r2SCAN predicts that Rb2Ag2F13 (C2) has a total magnetic moment per atom of 0.06 μ_B/atom.
r2SCAN+rVV10 predicts that LaAuO2(SeO4) (C2/m, monoclinic) has a V/N of 16.2 Å³ per atom.
r2SCAN gives Ta2W3C4 (P63/mmc, hexagonal) a calculated band gap of 0.00 eV.
HSE06 predicts that InIr3S6 (Pc, monoclinic) has a calculated smallest direct band-gap energy E_g,dir of 1.82 eV.
r2SCAN+D4 predicts that Hg9O8F2 (P-1, triclinic) (NM calculation) has a V/N of 17.2 Å³ per atom.
PBE gives tetragonal CsPb2Cl5 (I4/mcm) a calculated smallest direct band-gap energy E_g,dir of 3.91 eV.
r2SCAN gives YGe3 (Cmcm) a crystal density of 6.16 g cm⁻³, a decomposition energy (negative if stable) of 43 meV/atom, a cohesive energy of 4.41 eV/atom and a density of states at the Fermi energy of 0.30 per eV per atom.
r2SCAN gives Li3SiBO5 (P21, monoclinic) a crystal density of 2.72 g cm⁻³, a decomposition energy (negative if stable) of 39 meV/atom and a cohesive energy of 5.61 eV/atom.
r2SCAN+U gives BaNdFe2O5 (P4/mmm, tetragonal) a mass loss as O2 in the first decomposition step of 1.5 %.
r2SCAN+U+rVV10 predicts that Rb2MnCl6 (Fm-3m, cubic) has a crystal density of 3.13 g cm⁻³ and a decomposition energy (negative if stable) of -36 meV/atom.
HSE06 gives cubic double perovskite Sr2CrNbO6 a maximum local magnetic moment of 2.39 Bohr magnetons, a magnetization of 0.00 T and an energy change from FM to the most stable non-FM ordering of -24 meV per magnetic atom.
PET-MAD, by classical dynamics predicts that rock-salt NaF (Fm-3m, cubic) (element: Na, temperature: 800, vacancies: 2) (remark: an upper limit) has a log₁₀ D_tr of Na (or upper bound) at 800 K for a vacancy fraction of 2% on its sublattice (universal-potential MD) of -7.53 cm²/s and a log₁₀ of the MD-simulated 800 K Na ionic conductivity σ (Na vacancy fraction 2%, universal MLIP, may be an upper limit) of -2.38 S/cm.
r2SCAN+rVV10 predicts that AgHgAsTe3 (Cc, monoclinic) has a total magnetic moment per atom of 0.00 μ_B/atom.
PBE predicts that NdRu2Ge2 (I4/mmm, tetragonal) has a V/N of 18.6 Å³ per atom.
r2SCAN+rVV10 predicts that MnZn2As2 (I-42m, tetragonal) has a formation energy per atom of -0.24 eV/atom.
r2SCAN predicts that Cs6HgBiF2 (Fm-3m, cubic) has a V/N of 42.2 Å³ per atom.